PBEsol+DMFT predicts that Csᵢ× in CsMnBiCl₆ in P312, trigonal (cell size N_atoms = 27) has a largest long-lived d-shell local moment in the paramagnetic state of 4.856 μB and a maximum instantaneous local moment of a d shell of 4.870 μB.
PBEsol+DMFT predicts that a (100) film of MoFePtNi (about 7 Å thick, with Ru for the outermost Fe) has a largest long-lived d-shell local moment in the paramagnetic state of 1.359 μB, a maximum instantaneous local moment of a d shell of 2.176 μB and a mass enhancement m*/m of 1.793.
PBEsol+DMFT predicts that V₂PdAu₅ in I4/mmm, tetragonal has a largest long-lived d-shell local moment in the paramagnetic state of 3.215 μB and a maximum instantaneous local moment of a d shell of 3.390 μB.
PBEsol+DMFT predicts that v_Ni× (12-fold site) in Sc₃Ni₇B₂ in C2/m, monoclinic (cell size N_atoms = 36) has a largest long-lived d-shell local moment in the paramagnetic state of 0.090 μB and a maximum instantaneous local moment of a d shell of 1.040 μB.
PBEsol+DMFT gives Ta₅Mo₂ in I4/mmm, tetragonal a largest long-lived d-shell local moment in the paramagnetic state of 0.126 μB, a maximum instantaneous local moment of a d shell of 1.726 μB and a mass enhancement m*/m of 1.035.
PBEsol+DMFT predicts that Rh_Ir in Ti₂CrIr in Fm3̄m, cubic (substituted fraction x = 1/8) has a largest long-lived d-shell local moment in the paramagnetic state of 0.674 μB and a maximum instantaneous local moment of a d shell of 2.059 μB.
PBEsol+DMFT predicts that NiTl₂OsO₆ in Fm3̄m, cubic (remark: not the ground state) has a largest long-lived d-shell local moment in the paramagnetic state of 1.864 μB and a maximum instantaneous local moment of a d shell of 1.911 μB.
PBEsol+DMFT gives the CoCu₄ (0001) surface in R3̄m, rhombohedral (10.3-Å-thick slab) a largest long-lived d-shell local moment in the paramagnetic state of 1.012 μB, a maximum instantaneous local moment of a d shell of 1.649 μB and a mass enhancement m*/m of 2.722.